{"formula": "amorphous mixed oxide of indium, gallium and zinc in the atomic proportions 2:1:3", "case": "12 O atoms (those within 4 Å of the defect) at an O vacancy (charge +2; the missing O was bonded to 1 Ga and 3 Zn; nearest metals Zn at 2.2 Å, Ga at 2.2 Å, Zn at 2.2 Å, Zn at 2.6 Å and Ga at 3.2 Å)", "xc": "r²SCAN", "remark": "not checked against measurements; a learned potential made the glass; includes a lasting rearrangement of the glass; without the cell's charged background, about 0.2 eV higher per unit of positive charge", "mean O 1s ΔBE (initial state, same atoms, defective minus defect-free) [eV]": 0.19}
{"formula": "a-Ga-Zn-O (cation ratio Ga:Zn = 2:1)", "case": "11 O atoms (those within 4 Å of the defect) at an O vacancy (charge 0; the missing O was bonded to 2 Ga and 1 Zn; nearest metals Ga at 1.4 Å, Ga at 1.5 Å, Zn at 2.1 Å, Zn at 3.1 Å and Ga at 3.1 Å)", "xc": "r²SCAN", "remark": "not checked against measurements; a learned potential made the glass", "mean O 1s ΔBE (initial state, same atoms, defective minus defect-free) [eV]": -0.03}